Calculated properties

Within r²SCAN+rVV10//rev-vdW-DF2, the reaction H2* → 2 H* on Al-terminated RuAl(100) precovered with 7.4 Al per nm² (surface cell area 1.07 nm²) (remark: the same calculation in rev-vdW-DF2 missed its lab check on clean surfaces' barriers; a stray imaginary mode, so a lower structure may lie near) is found to have an activation barrier relative to the adsorbed reactant of 0.79 eV.
Within HSE06, a Te atom occupying an O lattice site in monoclinic gallia (at the O site with 4 Ga neighbors (average distance 2.01 Å), spin moment 0 μB in the +6 charge state and 1 μB in the +5 charge state, with the +5 charge state in a metastable structure) (remark: it has rearranged away from the named sites; the same atoms are lower as another defect; one charge is never the lowest (negative U); an unsure charge correction; one vibration describes it poorly; the host also self-traps holes; such barriers missed their lab check, and real ones can be far lower) is found to have a classical hole-capture energy barrier from the crossing of the configuration-coordinate curves, initial charge +5 of 0.00 eV.
Within PBEsol, Y,Ge-codoped polar orthorhombic (Pca2_1) ZrO2 with Y on 6.25% and Ge on 3.12% of the cation sites and compensating vacancies on 1.56% of the O sites (mechanically free, single SQS configuration Zr29Y2GeO63, uniform polarization flip, spacer layers turn polar and polar layers turn into spacers) (remark: the same calculation in r2SCAN+rVV10 missed its lab check; real films switch at far lower fields) is found to have an Ec,int from the path's maximum slope, forward direction of 8.9 MV/cm and an Ec (intrinsic, max. path slope, backward) of 5.9 MV/cm.
Within r²SCAN+rVV10, gold (100) surface, bare before adsorption, with 0.7 × 10¹⁴ Br atoms/cm² adsorbed (1.34 nm² surface cell) (remark: from a provisional projection) is found to have an ICOHP_avg,before of retained Au–Au back bonds for surface Au that ends up bonded to 1 added Br of -0.71 eV and a mean ICOHP per intact Au–Au back bond in the modified surface, surface Au carrying 1 added Br of -0.64 eV.
Within r²SCAN-D4//ωB97X-D3(BJ), the reactant complex of the gas-phase abstraction Ir(MeCp)(cod) + CH3 → Ir(cyclo[CH2CH2CHCHCH2CHCHCH])(MeCp) + CH4 (doublet; cod: 1,5-cyclooctadiene) (remark: not checked against measurements) is found to have a H(298 K) − ΣH(free reactants, 298 K) of -6.2 kJ mol⁻¹.
Within r²SCAN+rVV10, a top La atom (originally bonded to 9 F) carrying 2 HCOO (the surface has 2 F fewer) on LaF3(0001) (1.33 nm² cell) is found to have a q_Bader(La) of 2.39 e, a total net charge on the ligands (Bader) of -1.55 e, an outward atomic displacement of La of 0.09 angstrom, a minimum La-surface bond length of 2.42 angstrom and a number of unbroken bonds between the La atom and the surface of 8.
the gas-phase dissociation MoOF3 → MoF3 + O was studied in ωB97M-V//ωB97X-D3(BJ) (remark: not checked against measurements), where its 0 K bond dissociation energy equals 5.80 eV.
ZnI2 adsorbed on the Cu(111) surface was studied in optB88-vdW//rev-vdW-DF2 (remark: the same calculation in rev-vdW-DF2 missed its lab check; an adsorbate has partly split; close to its periodic image, so may depend on the cell's size; some starts fell apart, so it may be short-lived), where its adsorption energy ΔE_ads (exothermic negative) equals -1.91 eV and its formation energy relative to Zn(s), HI(g) and H2(g) equals -3.28 eV.
ZrNi2Si2 in I4/mmm was studied in r2SCAN (remark: not checked against measurements), where its PDOS_Zr-s(EF)/ΣPDOS(EF) equals 1 %, its Zr d-state weight in the summed PDOS at EF equals 31 %, its PDOS_Si-s(EF)/ΣPDOS(EF) equals 2 %, its Si p contribution to the projected density of states at the Fermi level equals 15 %, its Si d-state weight in the summed PDOS at EF equals 1 % and its PDOS_Ni-s(EF)/ΣPDOS(EF) equals 1 %.
Within ωB97M-V//ωB97X-D3(BJ), gaseous IrCl2 (name: iridium dichloride) is found to have a spin multiplicity of the lowest electronic state of 4.
Ta_Si in the TaN(001)/a-SiO2/TaN(001) stack with 4.0 excess O per nm² (2.2 Å from the electrode's outermost atomic layer at interface 1, bonded to 4 O, 8.0×10¹³ cm⁻²) was studied in r2SCAN (remark: one site in one model; the defect moves or rebonds away from this site; includes another atom's leaving its site; not checked against measurements), where its formation energy at the electrode's Fermi level (against bcc Ta and Si) equals -0.19 eV.
atomic P on the Ir(111) surface (1.7 P atoms/nm², most stable site) was studied in BEEF-vdW on rescaled rev-vdW-DF2 geometries (remark: the same calculation in rev-vdW-DF2 missed its lab check on pure metals), where its energy of adsorption per phosphorus atom from PH3 gas with 3/2 H2 gas given off (negative for an exothermic process) equals -2.18 eV.
oxygen vacancy in amorphous Ga–Zn–O (Ga:Zn = 1:1) (realization no. 1 of the 162-atom cell) was studied in HSE06 (relaxed in HSE06) (remark: a learned potential made the glass; not checked against measurements), where its macroscopic migration barrier, highest saddle on the easiest long-range path minus deepest-site energy, q = +2 equals 1.87 eV.
Within RPBE + defect scattering theory, fluorine displaced off-center from the aluminum lattice site in Al3Ti (titanium trialuminide) in I4/mmm (Al on 4d in the ideal crystal, tetragonal D0_22 polymorph) (remark: not checked against measurements) is found to have an average residual resistivity per at.% over crystal directions, dilute limit of 24.1 μΩ cm per at.%.
a single Ti atom adsorbed on Ta(110) was studied in r²SCAN+rVV10 (remark: this method missed its lab check on barriers; functionals disagree on its spin), where its lowest-barrier direction's hop activation energy equals 0.188 eV.
Within r²SCAN-D4//rev-vdW-DF2, solid Zr(C8H13O3)4 (C8H13O3 has SMILES CC([O-])=CC(=O)OC(C)(C)C) (I41/a molecular crystal with 2 formula units in the primitive unit cell) (remark: the same calculation in rev-vdW-DF2 missed its lab check on differences between like compounds; melting and decomposition are ignored; this method overstates metal-organics' vapor pressures, on average over tenfold; a very soft mode may overstate the entropy and pressure) is found to have a base-10 logarithm of the vapor pressure in Pa at 25 °C of -8.1, a base-10 logarithm of the vapor pressure in Pa at 200 °C of 3.0, a base-10 logarithm of the vapor pressure in Pa at 250 °C of 4.8, a base-10 logarithm of the vapor pressure in Pa at 300 °C of 6.2 and a T_sub(P_vap = 1 Torr) of 452 K.